Simulation summary

At the PBEsol level, MoRuIr6Co4 [P-1] shows a mixing energy relative to RuIr3Co2 and MoIr3Co2 in the C2/m structure of -15.03 meV/atom, a ν (Hill average) of 0.253, a longitudinal sound speed in the polycrystalline material of 5.757 km/s, an aggregate shear-wave velocity VS of 3.312 km/s and a ΘD (elastic) of 466.5 K.